Simulation summary

r²SCAN predicts that tetragonal LiMg3Ge (space group P4/nmm, tetragonal) has a magnetic moment of 0.00 μB per atom.

r²SCAN predicts that orthorhombic CaCuGa (space group Pnma, orthorhombic) has a magnetic moment of 0.00 μB per atom.

r²SCAN gives tetragonal BaCa2Si (space group I4/mcm, tetragonal) a magnetic moment of 0.00 μB per atom.

r²SCAN predicts that orthorhombic RbCdAs3O6 (space group Pbcm, orthorhombic) has a magnetic moment of 0.00 μB per atom.

LDA gives hexagonal Ni3Pd3Ge2Si (space group P-62m, hexagonal) a magnetic moment of 0.00 μB per atom.

r²SCAN predicts that CrP3 (space group Pnma) has a magnetic moment of 0.00 μB per atom.

r2SCAN+D4 predicts that tetragonal dibromine monoxide (space group I41/amd, tetragonal) has a magnetic moment of 0.00 μB per atom.

r²SCAN predicts that orthorhombic Dy3Pt4Ga4 (space group Immm, orthorhombic) (remark: 4f moments left out) has a magnetic moment of 0.00 μB per atom.

r2SCAN+rVV10 gives trigonal Mg2Pd3CuBi3 (space group P3m1, trigonal) a magnetic moment of 0.00 μB per atom.

r²SCAN predicts that monoclinic tantalum pentoxide (space group C2, monoclinic) has a magnetic moment of 0.00 μB per atom.

r2SCAN+rVV10 predicts that trigonal Ca2C6P (space group P-3m1, trigonal) has a magnetic moment of 0.00 μB per atom.

HSE gives rhombohedral potassium cyanide (space group R3m, rhombohedral) a magnetic moment of 0.00 μB per atom.

r²SCAN predicts that W2Sb3O9(BO3) (space group P1) has a magnetic moment of 0.00 μB per atom.

rev-vdW-DF2 predicts that orthorhombic NbOBr2F (space group Imm2, orthorhombic) has a magnetic moment of 0.00 μB per atom.

r2SCAN+rVV10 gives hexagonal scandium monoboride (space group P63/mmc, hexagonal) a magnetic moment of 0.00 μB per atom.

r²SCAN gives LaMgIn (space group P-62m) a magnetic moment of 0.00 μB per atom.